- Hf2CrSi2 [C2/m], spins ferromagnetic: vdW-DF net magnetization 0.23 μ_B/atom
- PtZn₂O₄ [Imma, orthorhombic], Imma order with 46% unlike pairs: sX-LDA calculated electronic band gap 1.45 eV
- C₁₀H₈As₃O₆Nb [C2, monoclinic]: HSE06+D3 calculated electronic band gap 2.78 eV
- Sn₄InNi₂Au [P3̄m1, trigonal], +1% biaxial strain in the (11-20) plane: r2SCAN meta-GGA calculated electronic band gap 0.00 eV
- V3MnGa2C2 [P-3m1], P-3m1 order with 0% unlike pairs: PBEsol+DMFT max. long-lived d moment (PM state) 1.834 μB, largest instantaneous d-shell magnetic moment 2.540 μB
- InRh₂Mn [P4/mmm, tetragonal], +2% biaxial strain in the (001) plane: LAK density of states within about 0.2 eV of the Fermi energy 0.277 states/eV per atom, mean Fermi velocity ⟨v_F⟩ 6.396 10⁵ m/s, spin polarisation near the Fermi level 10.10 %, largest local spin magnetic moment μ_spin 4.023 μB
- InAl₂B₂BiSb₄ [Imm2, orthorhombic]: optPBE-vdW calculated electronic band gap 0.00 eV
- GaRu₂La₂Si [P4mm, tetragonal]: r2SCAN meta-GGA theoretical density 7.196 g/cc, mean nearest-neighbour distance 2.657 angstrom, cell length a 4.364 angstrom, c lattice constant 7.003 angstrom, avg. NN distance at the Ga site (4 neighbors) 2.550 angstrom
- C₆H₉BrN₂Se₂ [C2/c, monoclinic]: PBEsol+D3(BJ) (remark: doubtful: it includes the strain energy of another functional's geometry) formation enthalpy -0.03 eV per atom
- K4NaLiB2P4 [Cm], at 3 GPa: HLE17 (remark: doubtful) average electron effective mass 1.28 m_0
- alpha-rhombohedral boron, +1.6% uniaxial strain along [11-20]: TASK calculated min. direct gap 2.241 eV [lab value: B (amorphous): smallest direct gap = 2.08 eV (298 K, onset of direct absorption, tentative assignment, 0.37 um film, optical absorption)]
- K₃SbO₄ [P4̄3n, cubic], -4.5% biaxial strain in the (001) plane, other dimensions held: r2SCAN meta-GGA average electron effective mass 0.50 m_0
- Mo₂Lu₂C₃ [C2/m, monoclinic], +1.5% biaxial strain in the (001) plane, other dimensions held: r2SCAN meta-GGA density of states within about 0.2 eV of the Fermi energy 0.312 states/eV per atom, elastic strain energy 7.856 meV/atom, average of the two in-plane principal stresses (tension taken as positive) 6.182 GPa
- iridium monosilicide (IrSi) [Pm3̄m, cubic], on the lattice of CoSi: r2SCAN meta-GGA mean nearest-neighbour distance 2.393 angstrom, avg. NN distance at the Ir site (8 neighbors) 2.393 angstrom
- Mg₂LaSi₂ [P3̄m1, trigonal]: DFT (PBEsol) C33 79.36 GPa, C44 31.77 GPa, Poisson's ratio ν_H in the Hill approximation 0.298, longitudinal sound velocity v_l (polycrystalline) 5.339 km/s, v_t (polycrystal) 2.866 km/s, Debye characteristic temperature from elastic data 330.3 K
- MoBaS₃ [Pm3̄m, cubic]: r2SCAN meta-GGA (remark: doubtful) v_t (polycrystal) 2.733 km/s, Debye characteristic temperature from elastic data 325.2 K
- YSeCl [Pmmn, orthorhombic]: LMBJ (remark: doubtful) hole eff. mass (directional harmonic avg.) 0.899 m_0
- PtV₅ [C2/m, monoclinic]: r2SCAN meta-GGA Debye characteristic temperature from elastic data 416.7 K
- Sc₄N₂Te₃ [Pnma, orthorhombic], +3% uniaxial strain along [100]: r2SCAN meta-GGA elastic strain energy 5.314 meV/atom, longitudinal stress in uniaxial tension (+) or compression (−) 2.459 GPa
- CoFe₂Zr₃ [P4/mmm, tetragonal]: DFT (PBEsol) theoretical density 8.015 g/cc, mean nearest-neighbour distance 2.705 angstrom, cell length a 3.134 angstrom, c lattice constant 9.371 angstrom, avg. NN distance at the Co site (8 neighbors) 2.714 angstrom
- Pd₃Fe₈Mn [Pmmm, orthorhombic]: WC net magnetization 2.18 μ_B/atom
- ZnRh₄Zr₂Y [R3̄m, rhombohedral]: DFT (PBEsol) formation enthalpy -0.72 eV per atom
- ZnHg₂Pb₃Te₆ [Cm, monoclinic]: HSE06 hybrid DFT calculated electronic band gap 1.16 eV
- V2CoIrSi2 [P-4m2]: SevenNet-0 (machine-learned potential) C44 33.75 GPa, Poisson's ratio ν_H in the Hill approximation 0.421, longitudinal sound velocity v_l (polycrystalline) 5.335 km/s, v_t (polycrystal) 1.967 km/s, Debye characteristic temperature from elastic data 272.6 K
- CaMgTl2Al [I-4m2]: MACE-MPA-0 (machine-learned potential) lowest ω_opt(Γ) (< 0 if imaginary) 30.88 cm-1
- Zn₄RbP₃ [R3̄m, rhombohedral]: mBEEF calculated electronic band gap 0.80 eV
- CdAgPS₄ [I4̄, tetragonal]: HSE06 hybrid DFT theoretical density 3.622 g/cc, mean nearest-neighbour distance 2.189 angstrom, cell length a 6.039 angstrom, c lattice constant 9.541 angstrom, avg. NN distance at the Ag site (4 neighbors) 2.556 angstrom
- ZnAg₄La₅ [P4/mmm, tetragonal]: r2SCAN meta-GGA density of states within about 0.2 eV of the Fermi energy 0.869 states/eV per atom
- Co₅Si [Cmmm, orthorhombic], no spin: DFT (PBEsol) average volume per atom 10.0 Å³ per atom
- Si₅C [P2/m, monoclinic], -1.5% biaxial strain in the (001) plane: DFT (PBEsol) density of states within about 0.4 eV of the Fermi energy 0.145 states/eV per atom
- Cd₃BeMg₂Te₆ [P3m1, trigonal], -1% biaxial strain in the (0001) plane: HSE06 hybrid DFT cell length a 4.459 angstrom, c lattice constant 22.45 angstrom, theoretical density 4.986 g/cc, mean nearest-neighbour distance 2.715 angstrom, shortest Mg–X distance (X in the first shell) 2.762 angstrom, maximum distance from Mg to its first-shell neighbors 2.798 angstrom
- Au2CdSiSe4 [Pmn21]: r2SCAN meta-GGA theoretical density 6.843 g/cc, mean nearest-neighbour distance 2.380 angstrom, cell length a 8.090 angstrom, b lattice parameter 7.524 angstrom, c lattice constant 6.780 angstrom, avg. NN distance at the Au site (4 neighbors) 2.709 angstrom